Relaxed structures from a DFT study of these cases:
- GaCl3 adsorbed on a full inhibitor layer of butanethiol (bound by BuSH → C4H9S* + ½ H2; 5.6 per nm²) on bare TiN(100)
- the reaction [C4H9S]* + GaCl3 → Cl* + [C4H9S]GaCl2 at a full inhibitor layer of butanethiol (bound by BuSH → C4H9S* + ½ H2; 5.6 per nm²) on bare TiN(100)
- the reaction GaCl3 → GaCl2* + Cl* at a full inhibitor layer of butanethiol (bound by BuSH → C4H9S* + ½ H2; 5.6 per nm²) on bare TiN(100)
- GaCl3 adsorbed on a full inhibitor layer of butanethiol (bound by BuSH → C4H9S* + ½ H2; 5.6 per nm²), less one molecule per cell, on bare TiN(100)
- the reaction [C4H9S]* + GaCl3 → Cl* + [C4H9S]GaCl2 at a full inhibitor layer of butanethiol (bound by BuSH → C4H9S* + ½ H2; 5.6 per nm²), less one molecule per cell, on bare TiN(100)
- the reaction GaCl3 → GaCl2* + Cl* at a full inhibitor layer of butanethiol (bound by BuSH → C4H9S* + ½ H2; 5.6 per nm²), less one molecule per cell, on bare TiN(100)

They can include metastable forms and reference structures, such as a clean host or a free molecule. Learned potentials proposed many of the starting structures, and made any amorphous part.

A slab (C40Cl3GaH90N80S10Ti80), relaxed in r2SCAN+rVV10 with the first 80 atoms held:
304
Lattice="13.3585 0 0 0 13.3585 0 0 0 30" pbc="T T F"
N 0 0 6
N 6.679 0 6
Ti 4.676 0.668 6
Ti 11.355 0.668 6
N 2.672 1.336 6
N 9.351 1.336 6
Ti 0.668 2.004 6
Ti 7.347 2.004 6
N 5.343 2.672 6
N 12.023 2.672 6
Ti 3.34 3.34 6
Ti 10.019 3.34 6
N 1.336 4.008 6
N 8.015 4.008 6
Ti 6.011 4.676 6
Ti 12.691 4.676 6
N 4.008 5.343 6
N 10.687 5.343 6
Ti 2.004 6.011 6
Ti 8.683 6.011 6
N 0 6.679 6
N 6.679 6.679 6
Ti 4.676 7.347 6
Ti 11.355 7.347 6
N 2.672 8.015 6
N 9.351 8.015 6
Ti 0.668 8.683 6
Ti 7.347 8.683 6
N 5.343 9.351 6
N 12.023 9.351 6
Ti 3.34 10.019 6
Ti 10.019 10.019 6
N 1.336 10.687 6
N 8.015 10.687 6
Ti 6.011 11.355 6
Ti 12.691 11.355 6
N 4.008 12.023 6
N 10.687 12.023 6
Ti 2.004 12.691 6
Ti 8.683 12.691 6
Ti 0 0 8.112
Ti 6.679 0 8.112
N 4.676 0.668 8.112
N 11.355 0.668 8.112
Ti 2.672 1.336 8.112
Ti 9.351 1.336 8.112
N 0.668 2.004 8.112
N 7.347 2.004 8.112
Ti 5.343 2.672 8.112
Ti 12.023 2.672 8.112
N 3.34 3.34 8.112
N 10.019 3.34 8.112
Ti 1.336 4.008 8.112
Ti 8.015 4.008 8.112
N 6.011 4.676 8.112
N 12.691 4.676 8.112
Ti 4.008 5.343 8.112
Ti 10.687 5.343 8.112
N 2.004 6.011 8.112
N 8.683 6.011 8.112
Ti 0 6.679 8.112
Ti 6.679 6.679 8.112
N 4.676 7.347 8.112
N 11.355 7.347 8.112
Ti 2.672 8.015 8.112
Ti 9.351 8.015 8.112
N 0.668 8.683 8.112
N 7.347 8.683 8.112
Ti 5.343 9.351 8.112
Ti 12.023 9.351 8.112
N 3.34 10.019 8.112
N 10.019 10.019 8.112
Ti 1.336 10.687 8.112
Ti 8.015 10.687 8.112
N 6.011 11.355 8.112
N 12.691 11.355 8.112
Ti 4.008 12.023 8.112
Ti 10.687 12.023 8.112
N 2.004 12.691 8.112
N 8.683 12.691 8.112
Ti 4.662 0.66 10.236
Ti 11.367 0.673 10.224
Ti 0.654 1.996 10.236
Ti 7.36 2.009 10.223
Ti 3.352 3.345 10.223
Ti 10.006 3.332 10.236
Ti 5.998 4.668 10.236
Ti 12.703 4.681 10.223
Ti 1.99 6.004 10.235
Ti 8.696 6.017 10.224
Ti 11.341 7.34 10.236
Ti 4.688 7.353 10.224
Ti 0.68 8.689 10.223
Ti 7.334 8.676 10.236
Ti 3.327 10.012 10.236
Ti 10.031 10.025 10.224
Ti 12.677 11.348 10.236
Ti 6.024 11.36 10.224
Ti 2.016 12.696 10.224
Ti 8.67 12.683 10.236
N 6.673 0.008 10.266
N 2.666 1.344 10.266
N 9.355 1.325 10.269
N 5.348 2.661 10.268
N 12.017 2.68 10.266
N 1.34 3.997 10.268
N 8.009 4.016 10.265
N 10.691 5.333 10.268
N 4.001 5.352 10.266
N 6.684 6.669 10.268
N 13.352 6.688 10.265
N 2.676 8.005 10.268
N 9.345 8.024 10.266
N 12.027 9.341 10.269
N 5.338 9.359 10.266
N 1.33 10.696 10.266
N 8.019 10.676 10.269
N 4.012 12.012 10.269
N 10.681 12.031 10.266
N 0.004 13.348 10.269
N 4.608 0.636 12.293
N 11.414 0.698 12.258
N 0.601 1.972 12.294
N 7.407 2.033 12.257
N 9.952 3.307 12.293
N 3.399 3.369 12.257
N 5.944 4.643 12.292
N 12.75 4.705 12.257
N 1.936 5.979 12.291
N 8.743 6.041 12.256
N 11.287 7.315 12.292
N 4.735 7.377 12.259
N 0.728 8.714 12.255
N 7.28 8.651 12.294
N 3.273 9.987 12.294
N 10.078 10.049 12.258
N 12.623 11.323 12.294
N 6.071 11.384 12.257
N 2.064 12.721 12.256
N 8.616 12.659 12.293
Ti 6.671 0.023 12.374
Ti 9.366 1.312 12.372
Ti 2.664 1.359 12.374
Ti 5.358 2.648 12.37
Ti 12.014 2.695 12.375
Ti 1.35 3.984 12.37
Ti 8.008 4.029 12.371
Ti 10.702 5.321 12.371
Ti 3.998 5.366 12.372
Ti 6.694 6.656 12.368
Ti 13.351 6.702 12.373
Ti 2.687 7.993 12.37
Ti 9.343 8.038 12.375
Ti 12.037 9.329 12.37
Ti 5.336 9.373 12.375
Ti 1.328 10.71 12.374
Ti 8.03 10.663 12.371
Ti 4.023 11.999 12.371
Ti 10.678 12.046 12.376
Ti 0.015 13.336 12.371
S 10.274 0.079 14.516
S 6.268 1.413 14.513
S 2.261 2.753 14.514
S 11.61 4.089 14.514
S 7.606 5.419 14.507
S 3.583 6.759 14.513
S 12.947 8.097 14.508
S 8.943 9.428 14.517
S 4.937 10.764 14.515
S 0.93 12.103 14.512
H 5.423 4.592 15.129
H 1.394 5.954 15.145
H 4.089 0.594 15.164
H 0.082 1.936 15.166
H 9.431 3.271 15.16
H 10.77 7.282 15.169
H 6.769 8.606 15.176
H 2.759 9.947 15.171
H 12.111 11.287 15.168
H 8.095 12.621 15.167
C 5.044 0.743 15.681
C 1.037 2.084 15.683
C 10.383 3.422 15.681
C 6.371 4.746 15.658
C 2.345 6.096 15.67
C 11.728 7.428 15.68
C 7.726 8.752 15.689
C 3.715 10.093 15.685
C 13.067 11.435 15.683
C 9.05 12.768 15.684
H 1.397 1.097 15.984
H 10.742 2.437 15.987
H 6.729 3.762 15.971
H 2.695 5.107 15.973
H 12.088 6.441 15.98
H 8.089 7.765 15.984
H 4.075 9.106 15.984
H 0.068 10.449 15.985
H 9.409 11.782 15.986
H 5.405 13.116 15.984
H 9.792 5.295 16.545
H 5.77 6.622 16.504
H 1.731 7.959 16.541
H 8.459 1.279 16.557
H 4.446 2.609 16.551
H 0.447 3.953 16.556
H 11.143 9.298 16.555
H 7.132 10.614 16.577
H 3.124 11.959 16.565
H 12.479 13.305 16.555
C 6.184 5.67 16.849
C 8.884 0.326 16.888
C 4.877 1.66 16.884
C 0.871 2.999 16.886
C 10.209 4.341 16.881
C 2.175 7.014 16.871
C 11.572 8.346 16.883
C 7.562 9.66 16.899
C 3.553 11.006 16.891
C 12.902 12.351 16.885
H 9.872 0.547 17.307
H 5.866 1.887 17.299
H 1.86 3.22 17.305
H 11.194 4.56 17.31
H 7.164 5.889 17.29
H 3.164 7.26 17.273
H 12.565 8.571 17.29
H 8.552 9.883 17.316
H 4.543 11.23 17.306
H 0.533 12.572 17.304
H 8.336 3.502 17.524
H 4.303 4.824 17.472
H 3.015 0.823 17.563
H 12.361 2.168 17.553
H 0.33 6.161 17.572
H 9.713 7.518 17.581
H 5.703 8.81 17.564
H 1.691 10.167 17.567
H 11.034 11.521 17.553
H 7.015 12.853 17.556
C 5.278 5.064 17.911
C 4.007 1.046 17.974
C 13.351 2.387 17.971
C 9.318 3.732 17.957
C 1.324 6.393 17.972
C 10.71 7.736 17.982
C 6.69 9.039 17.985
C 2.682 10.388 17.979
C 12.024 11.738 17.97
C 8.006 13.072 17.973
H 4.433 0.081 18.271
H 0.413 1.42 18.269
H 9.738 2.771 18.271
H 5.697 4.115 18.26
H 1.76 5.431 18.263
H 11.133 6.77 18.276
H 7.126 8.079 18.286
H 3.108 9.423 18.273
H 12.445 10.772 18.267
H 8.426 12.106 18.273
H 4.644 6.954 18.825
H 11.452 0.237 18.944
H 7.432 1.574 18.944
H 3.426 2.901 18.948
H 12.776 4.245 18.942
H 8.723 5.6 18.901
H 0.747 8.246 18.949
H 6.108 10.897 18.947
H 10.147 9.596 18.956
H 2.106 12.241 18.959
C 5.06 5.984 19.103
C 7.861 0.602 19.202
C 3.87 1.934 19.203
C 13.207 3.274 19.2
C 9.145 4.63 19.175
C 1.189 7.28 19.203
C 10.588 8.628 19.209
C 6.534 9.926 19.212
C 2.542 11.271 19.212
C 11.881 12.624 19.2
H 6.047 6.202 19.554
H 8.833 0.787 19.668
H 4.845 2.131 19.657
H 0.82 3.46 19.666
H 10.105 4.824 19.663
H 2.164 7.476 19.658
H 11.569 8.822 19.651
H 7.5 10.108 19.69
H 3.516 11.459 19.672
H 12.853 12.808 19.666
H 4.383 5.525 19.828
H 12.562 2.811 19.95
H 8.485 4.173 19.916
H 11.235 12.16 19.949
H 7.215 0.14 19.952
H 3.238 1.469 19.963
H 0.559 6.811 19.962
H 9.963 8.165 19.974
H 5.88 9.467 19.958
H 1.904 10.803 19.964
Cl 7.803 7.171 21.615
Ga 5.963 6.14 21.783
Cl 5.981 4.036 21.982
Cl 4.237 7.257 22.268

A slab (C40Cl3GaH90N80S10Ti80), relaxed in r2SCAN+rVV10 with the first 80 atoms held:
304
Lattice="13.3585 0 0 0 13.3585 0 0 0 30" pbc="T T F"
N 0 0 6
N 6.679 0 6
Ti 4.676 0.668 6
Ti 11.355 0.668 6
N 2.672 1.336 6
N 9.351 1.336 6
Ti 0.668 2.004 6
Ti 7.347 2.004 6
N 5.343 2.672 6
N 12.023 2.672 6
Ti 3.34 3.34 6
Ti 10.019 3.34 6
N 1.336 4.008 6
N 8.015 4.008 6
Ti 6.011 4.676 6
Ti 12.691 4.676 6
N 4.008 5.343 6
N 10.687 5.343 6
Ti 2.004 6.011 6
Ti 8.683 6.011 6
N 0 6.679 6
N 6.679 6.679 6
Ti 4.676 7.347 6
Ti 11.355 7.347 6
N 2.672 8.015 6
N 9.351 8.015 6
Ti 0.668 8.683 6
Ti 7.347 8.683 6
N 5.343 9.351 6
N 12.023 9.351 6
Ti 3.34 10.019 6
Ti 10.019 10.019 6
N 1.336 10.687 6
N 8.015 10.687 6
Ti 6.011 11.355 6
Ti 12.691 11.355 6
N 4.008 12.023 6
N 10.687 12.023 6
Ti 2.004 12.691 6
Ti 8.683 12.691 6
Ti 0 0 8.112
Ti 6.679 0 8.112
N 4.676 0.668 8.112
N 11.355 0.668 8.112
Ti 2.672 1.336 8.112
Ti 9.351 1.336 8.112
N 0.668 2.004 8.112
N 7.347 2.004 8.112
Ti 5.343 2.672 8.112
Ti 12.023 2.672 8.112
N 3.34 3.34 8.112
N 10.019 3.34 8.112
Ti 1.336 4.008 8.112
Ti 8.015 4.008 8.112
N 6.011 4.676 8.112
N 12.691 4.676 8.112
Ti 4.008 5.343 8.112
Ti 10.687 5.343 8.112
N 2.004 6.011 8.112
N 8.683 6.011 8.112
Ti 0 6.679 8.112
Ti 6.679 6.679 8.112
N 4.676 7.347 8.112
N 11.355 7.347 8.112
Ti 2.672 8.015 8.112
Ti 9.351 8.015 8.112
N 0.668 8.683 8.112
N 7.347 8.683 8.112
Ti 5.343 9.351 8.112
Ti 12.023 9.351 8.112
N 3.34 10.019 8.112
N 10.019 10.019 8.112
Ti 1.336 10.687 8.112
Ti 8.015 10.687 8.112
N 6.011 11.355 8.112
N 12.691 11.355 8.112
Ti 4.008 12.023 8.112
Ti 10.687 12.023 8.112
N 2.004 12.691 8.112
N 8.683 12.691 8.112
Ti 4.663 0.661 10.236
Ti 11.366 0.673 10.226
Ti 0.655 1.997 10.236
Ti 7.358 2.009 10.225
Ti 3.35 3.345 10.226
Ti 10.006 3.333 10.236
Ti 5.998 4.669 10.236
Ti 12.701 4.681 10.225
Ti 1.991 6.005 10.236
Ti 8.695 6.017 10.226
Ti 11.342 7.341 10.236
Ti 4.686 7.353 10.226
Ti 0.679 8.689 10.225
Ti 7.335 8.677 10.236
Ti 3.327 10.013 10.236
Ti 10.03 10.025 10.226
Ti 12.678 11.349 10.236
Ti 6.022 11.36 10.226
Ti 2.015 12.696 10.226
Ti 8.67 12.684 10.237
N 6.673 0.008 10.267
N 2.666 1.344 10.267
N 9.354 1.327 10.269
N 5.347 2.662 10.269
N 12.017 2.679 10.267
N 1.339 3.998 10.269
N 8.009 4.015 10.266
N 10.69 5.334 10.269
N 4.002 5.351 10.266
N 6.683 6.67 10.268
N 13.352 6.687 10.266
N 2.675 8.006 10.268
N 9.345 8.023 10.267
N 12.026 9.342 10.269
N 5.338 9.359 10.267
N 1.33 10.695 10.267
N 8.018 10.678 10.269
N 4.011 12.014 10.269
N 10.681 12.03 10.267
N 0.003 13.349 10.269
N 4.608 0.636 12.293
N 11.413 0.698 12.261
N 0.601 1.972 12.293
N 7.406 2.034 12.26
N 9.952 3.308 12.293
N 3.398 3.369 12.259
N 5.944 4.644 12.292
N 12.749 4.706 12.259
N 1.936 5.98 12.291
N 8.742 6.042 12.259
N 11.287 7.316 12.292
N 4.734 7.377 12.261
N 0.727 8.714 12.258
N 7.28 8.652 12.293
N 3.273 9.988 12.293
N 10.077 10.049 12.26
N 12.623 11.323 12.294
N 6.07 11.385 12.26
N 2.063 12.721 12.259
N 8.616 12.659 12.293
Ti 6.671 0.023 12.376
Ti 9.365 1.313 12.372
Ti 2.663 1.359 12.376
Ti 5.357 2.649 12.37
Ti 12.014 2.695 12.377
Ti 1.35 3.985 12.37
Ti 8.007 4.029 12.373
Ti 10.701 5.321 12.371
Ti 3.998 5.367 12.374
Ti 6.693 6.657 12.368
Ti 13.35 6.702 12.375
Ti 2.686 7.993 12.37
Ti 9.343 8.039 12.376
Ti 12.037 9.329 12.371
Ti 5.335 9.374 12.376
Ti 1.327 10.71 12.377
Ti 8.029 10.664 12.371
Ti 4.022 12 12.371
Ti 10.678 12.046 12.378
Ti 0.014 13.336 12.371
S 10.274 0.08 14.52
S 6.267 1.415 14.517
S 2.261 2.754 14.518
S 11.611 4.09 14.517
S 7.607 5.42 14.512
S 3.585 6.76 14.517
S 12.947 8.098 14.512
S 8.942 9.43 14.52
S 4.937 10.764 14.518
S 0.929 12.104 14.517
H 5.424 4.597 15.143
H 4.087 0.6 15.171
H 0.08 1.944 15.174
H 9.43 3.278 15.17
H 1.395 5.958 15.158
H 10.769 7.289 15.177
H 6.765 8.616 15.184
H 2.757 9.954 15.18
H 12.108 11.295 15.177
H 8.092 12.63 15.178
C 5.044 0.745 15.686
C 1.037 2.087 15.689
C 10.386 3.425 15.687
C 6.375 4.748 15.667
C 2.349 6.098 15.678
C 11.728 7.431 15.687
C 7.724 8.757 15.695
C 3.716 10.096 15.692
C 13.066 11.438 15.69
C 9.049 12.773 15.692
H 1.393 1.099 15.988
H 10.743 2.438 15.991
H 6.732 3.763 15.978
H 2.698 5.108 15.98
H 12.086 6.443 15.986
H 8.084 7.768 15.987
H 4.073 9.107 15.988
H 0.064 10.45 15.989
H 9.406 11.785 15.992
H 5.402 13.117 15.987
H 5.783 6.625 16.518
H 8.473 1.287 16.566
H 4.455 2.614 16.558
H 0.458 3.959 16.564
H 9.805 5.3 16.555
H 1.748 7.964 16.552
H 11.156 9.304 16.564
H 7.142 10.621 16.586
H 3.139 11.965 16.574
H 12.494 13.311 16.565
C 8.888 0.33 16.896
C 4.879 1.661 16.89
C 0.874 3.001 16.893
C 10.218 4.343 16.889
C 6.193 5.671 16.861
C 2.184 7.015 16.881
C 11.575 8.348 16.892
C 7.566 9.664 16.906
C 3.558 11.008 16.899
C 12.907 12.353 16.894
H 9.878 0.543 17.319
H 5.868 1.88 17.31
H 1.864 3.214 17.316
H 11.205 4.555 17.317
H 7.174 5.884 17.302
H 3.174 7.251 17.286
H 12.567 8.562 17.306
H 8.556 9.88 17.324
H 4.549 11.221 17.318
H 0.538 12.562 17.318
H 8.341 3.516 17.532
H 4.308 4.833 17.482
H 3.008 0.838 17.559
H 12.356 2.186 17.553
H 0.33 6.177 17.575
H 9.702 7.538 17.572
H 5.701 8.826 17.569
H 1.685 10.187 17.565
H 11.027 11.542 17.551
H 7.012 12.872 17.558
C 5.284 5.066 17.922
C 4 1.05 17.975
C 13.347 2.393 17.975
C 9.324 3.737 17.965
C 1.325 6.398 17.978
C 10.699 7.743 17.982
C 6.69 9.045 17.99
C 2.678 10.395 17.983
C 12.018 11.746 17.974
C 8.002 13.082 17.979
H 4.417 0.081 18.27
H 0.399 1.422 18.27
H 9.738 2.772 18.275
H 5.698 4.114 18.267
H 1.751 5.43 18.267
H 11.109 6.771 18.276
H 7.117 8.08 18.286
H 3.091 9.423 18.274
H 12.425 10.772 18.268
H 8.414 12.111 18.277
H 4.657 6.955 18.845
H 8.742 5.606 18.917
H 11.466 0.248 18.953
H 7.443 1.586 18.954
H 3.433 2.906 18.955
H 12.789 4.253 18.952
H 0.764 8.253 18.962
H 10.155 9.607 18.959
H 6.123 10.904 18.963
H 2.122 12.251 18.968
C 5.07 5.982 19.118
C 7.861 0.609 19.21
C 3.866 1.934 19.208
C 13.208 3.276 19.207
C 9.159 4.632 19.186
C 1.195 7.28 19.213
C 10.575 8.631 19.213
C 6.542 9.927 19.223
C 2.543 11.274 19.219
C 11.879 12.627 19.208
H 6.059 6.197 19.57
H 8.833 0.784 19.681
H 4.84 2.118 19.668
H 0.821 3.449 19.678
H 10.121 4.819 19.672
H 2.17 7.464 19.673
H 11.554 8.804 19.67
H 7.51 10.098 19.7
H 3.517 11.446 19.685
H 12.851 12.794 19.681
H 4.389 5.523 19.84
H 8.499 4.176 19.928
H 7.208 0.152 19.956
H 3.225 1.472 19.962
H 12.553 2.818 19.952
H 0.557 6.815 19.968
H 9.931 8.174 19.967
H 5.885 9.469 19.967
H 1.894 10.811 19.966
H 11.222 12.169 19.95
Cl 7.799 7.131 21.646
Ga 5.983 6.053 21.78
Cl 6.048 3.944 21.913
Cl 4.241 7.11 22.343

A slab (C40Cl3GaH90N80S10Ti80), relaxed in r2SCAN+rVV10 with the first 80 atoms held:
304
Lattice="13.3585 0 0 0 13.3585 0 0 0 30" pbc="T T F"
N 0 0 6
N 6.679 0 6
Ti 4.676 0.668 6
Ti 11.355 0.668 6
N 2.672 1.336 6
N 9.351 1.336 6
Ti 0.668 2.004 6
Ti 7.347 2.004 6
N 5.343 2.672 6
N 12.023 2.672 6
Ti 3.34 3.34 6
Ti 10.019 3.34 6
N 1.336 4.008 6
N 8.015 4.008 6
Ti 6.011 4.676 6
Ti 12.691 4.676 6
N 4.008 5.343 6
N 10.687 5.343 6
Ti 2.004 6.011 6
Ti 8.683 6.011 6
N 0 6.679 6
N 6.679 6.679 6
Ti 4.676 7.347 6
Ti 11.355 7.347 6
N 2.672 8.015 6
N 9.351 8.015 6
Ti 0.668 8.683 6
Ti 7.347 8.683 6
N 5.343 9.351 6
N 12.023 9.351 6
Ti 3.34 10.019 6
Ti 10.019 10.019 6
N 1.336 10.687 6
N 8.015 10.687 6
Ti 6.011 11.355 6
Ti 12.691 11.355 6
N 4.008 12.023 6
N 10.687 12.023 6
Ti 2.004 12.691 6
Ti 8.683 12.691 6
Ti 0 0 8.112
Ti 6.679 0 8.112
N 4.676 0.668 8.112
N 11.355 0.668 8.112
Ti 2.672 1.336 8.112
Ti 9.351 1.336 8.112
N 0.668 2.004 8.112
N 7.347 2.004 8.112
Ti 5.343 2.672 8.112
Ti 12.023 2.672 8.112
N 3.34 3.34 8.112
N 10.019 3.34 8.112
Ti 1.336 4.008 8.112
Ti 8.015 4.008 8.112
N 6.011 4.676 8.112
N 12.691 4.676 8.112
Ti 4.008 5.343 8.112
Ti 10.687 5.343 8.112
N 2.004 6.011 8.112
N 8.683 6.011 8.112
Ti 0 6.679 8.112
Ti 6.679 6.679 8.112
N 4.676 7.347 8.112
N 11.355 7.347 8.112
Ti 2.672 8.015 8.112
Ti 9.351 8.015 8.112
N 0.668 8.683 8.112
N 7.347 8.683 8.112
Ti 5.343 9.351 8.112
Ti 12.023 9.351 8.112
N 3.34 10.019 8.112
N 10.019 10.019 8.112
Ti 1.336 10.687 8.112
Ti 8.015 10.687 8.112
N 6.011 11.355 8.112
N 12.691 11.355 8.112
Ti 4.008 12.023 8.112
Ti 10.687 12.023 8.112
N 2.004 12.691 8.112
N 8.683 12.691 8.112
Ti 4.672 0.644 10.218
Ti 11.372 0.662 10.226
N 2.674 1.338 10.25
Ti 7.358 2.001 10.222
Ti 3.327 3.356 10.211
N 10.681 5.339 10.244
Ti 1.989 6.019 10.235
Ti 8.677 6.011 10.214
Ti 4.663 7.32 10.22
Ti 11.367 7.338 10.227
Ti 0.668 8.669 10.225
Ti 7.316 8.671 10.24
Ti 3.331 10.023 10.232
Ti 10.041 10.029 10.225
Ti 6.036 11.375 10.224
Ti 12.693 11.353 10.235
Ti 2.018 12.696 10.213
Ti 8.686 12.685 10.235
N 6.692 0.006 10.257
N 9.36 1.333 10.283
Ti 0.67 1.997 10.263
N 5.341 2.666 10.256
N 12.028 2.676 10.26
Ti 10.029 3.33 10.262
N 1.327 4.01 10.268
N 8.003 4.011 10.282
Ti 5.965 4.688 10.251
Ti 12.694 4.697 10.253
N 3.982 5.347 10.252
N 6.67 6.666 10.258
N 13.354 6.68 10.263
N 2.672 8.017 10.254
N 9.342 8.024 10.267
N 12.029 9.345 10.257
N 5.332 9.356 10.275
N 1.334 10.689 10.274
N 8.024 10.671 10.268
N 4.019 12.01 10.282
N 10.691 12.026 10.258
N 0.01 13.354 10.284
N 3.351 3.328 12.208
N 8.702 6.047 12.231
N 4.7 7.33 12.234
N 6.092 11.391 12.236
N 2.063 12.7 12.214
N 4.715 0.641 12.257
N 11.403 0.682 12.267
Ti 9.351 1.307 12.345
N 7.368 2.046 12.264
Ti 5.303 2.682 12.266
Ti 1.374 3.996 12.336
N 5.856 4.647 12.288
N 12.654 4.673 12.287
Ti 10.667 5.349 12.331
N 1.945 6.041 12.273
N 11.324 7.342 12.256
N 7.249 8.63 12.276
N 0.716 8.693 12.255
N 3.275 10.005 12.295
N 10.087 10.042 12.258
N 12.646 11.323 12.282
N 8.669 12.654 12.294
N 0.716 1.992 12.399
Ti 12.004 2.677 12.405
N 9.992 3.335 12.402
Ti 8.025 4.019 12.384
Ti 6.636 6.62 12.373
Ti 2.677 8.021 12.358
Ti 9.319 8.019 12.362
Ti 12.042 9.337 12.383
Ti 5.338 9.375 12.385
Ti 1.336 10.711 12.423
Ti 8.046 10.664 12.368
Ti 4.042 12.014 12.423
Ti 10.702 12.038 12.444
Ti 0.033 13.338 12.389
Ti 6.709 0.029 12.485
Ti 2.694 1.32 12.469
Ti 3.871 5.393 12.738
Ti 13.332 6.701 12.664
S 8.874 9.365 14.445
S 7.479 5.446 14.477
S 3.685 7.299 14.547
S 5.046 10.846 14.475
S 1.091 12.078 14.528
Cl 2.587 4.388 14.628
S 12.977 8.512 14.584
S 7.053 0.992 14.699
S 3.515 1.183 14.682
Cl 10.603 5.675 14.734
S 10.649 13.019 14.657
S 12.406 2.799 14.867
Ga 12.98 5.148 14.891
H 6.916 8.132 15.187
H 5.767 3.937 15.336
H 2.935 10.114 15.363
H 8.753 11.844 15.521
H 10.233 2.156 15.648
H 1.592 2.328 15.593
C 7.606 8.852 15.64
C 6.287 4.829 15.705
H 12.488 11.223 15.66
H 1.764 6.557 15.817
C 3.941 10.238 15.775
H 5.546 5.618 15.854
H 7.034 9.754 15.877
H 10.25 11.052 15.945
C 0.166 11.408 15.947
C 9.762 12.027 15.896
H 5.448 13.123 15.933
C 2.286 1.577 15.959
C 2.614 7.203 16.023
H 11.257 7.55 15.981
H 4.323 9.25 16.041
H 11.23 9.296 15.995
H 1.712 0.665 16.103
C 11.012 2.794 16.069
H 10.623 3.806 16.14
C 11.891 8.43 16.059
C 6.464 0.082 16.164
H 2.225 8.213 16.172
H 0.633 10.445 16.151
H 7.067 12.54 16.304
H 8.763 7.353 16.67
H 3.505 12.104 16.761
H 7.611 3.611 16.892
C 8.262 8.301 16.896
H 13.117 13.276 16.916
C 7.039 4.539 17.004
C 3.938 11.126 17.005
H 3.584 2.885 17.063
Cl 13.16 5.231 17.121
H 3.665 5.682 17.109
H 9.157 0.227 17.248
H 5.843 1.83 17.225
H 7.777 5.331 17.173
C 3.387 6.732 17.245
H 9.045 8.995 17.216
C 0.251 12.329 17.159
H 11.664 1.217 17.341
C 2.935 2.022 17.255
H 4.326 7.298 17.314
H 0.075 7.649 17.332
H 4.972 11.305 17.314
C 9.729 12.654 17.273
C 6.464 0.949 17.413
C 11.473 2.285 17.424
C 12.661 8.413 17.369
H 1.301 12.571 17.355
H 13.161 9.365 17.531
H 3.579 1.222 17.638
H 7.472 1.322 17.628
H 10.741 12.922 17.58
H 12.419 2.757 17.692
H 6.58 7.303 17.798
H 2.159 10.241 17.827
H 1.335 3.268 17.941
C 7.267 8.121 18.037
H 8.139 11.388 18.003
H 5.377 3.673 18.08
H 6.647 9.024 18.124
H 9.441 2.308 18.168
C 6.117 4.468 18.215
H 10.205 4.71 18.21
C 3.181 10.466 18.151
H 12.019 11.34 18.25
C 1.886 2.394 18.297
H 5.549 5.399 18.276
H 11.187 7.199 18.348
H 9.747 10.777 18.31
C 9.148 11.694 18.306
H 1.154 1.583 18.376
H 3.648 9.499 18.365
C 13.02 11.742 18.441
H 4.899 13.229 18.397
C 10.446 2.567 18.524
C 11.737 8.125 18.547
C 5.92 0.186 18.619
H 1.798 6.162 18.577
C 2.61 6.892 18.552
H 2.132 7.876 18.571
H 10.985 8.92 18.63
H 0.269 10.892 18.762
H 6.493 12.62 18.755
C 10.464 4.012 19.01
H 2.737 12.298 19.233
H 12.341 0.256 19.317
H 8.656 7.01 19.279
H 10.644 1.9 19.371
H 11.459 4.287 19.365
C 7.968 7.855 19.363
C 3.15 11.303 19.423
H 7.491 3.361 19.474
C 6.879 4.264 19.515
H 3.246 3.461 19.607
C 12.97 12.76 19.574
C 2.483 2.678 19.667
H 7.545 5.106 19.705
H 8.56 8.724 19.664
C 9.125 12.29 19.706
H 8.581 13.236 19.72
H 5.339 1.901 19.803
H 9.757 4.161 19.827
H 3.93 5.737 19.837
C 3.492 6.736 19.784
H 13.206 7.164 19.808
H 4.317 7.455 19.774
H 4.155 11.437 19.829
H 0.609 13.145 19.797
C 5.921 0.985 19.911
C 12.497 7.994 19.859
H 2.96 1.787 20.086
H 13.064 8.903 20.082
H 10.14 12.492 20.055
H 6.931 1.271 20.209
H 7.258 7.636 20.162
H 2.538 10.83 20.195
H 1.721 3.013 20.374
H 6.203 4.171 20.368
H 8.65 11.619 20.424
H 12.576 12.314 20.49
H 5.484 0.407 20.73
H 2.921 6.894 20.701
H 11.821 7.808 20.697
